scattering in proportion to the density of states in r²SCAN with spin-orbit coupling gives ordered Mg0.5Hg0.5In2Se4 (F-43m, cubic) (temperature: 300, doping: 20) a Seebeck coefficient at 300 K and a hole concentration of 10²⁰ cm⁻³ (scattering rate proportional to the DOS) of 209 μV/K.